When CsMg4P3 (P4/mmm) is calculated with HSE06, the calculated band gap E_g is 2.07 eV.

We ran HSE06 on BaPdPbSi2 (I4mm) (at the lattice parameters of BaPdGeSi2) and found that its frequency of the lowest Γ-point optical mode (negative values denote imaginary frequencies) is 61.39 cm^-1.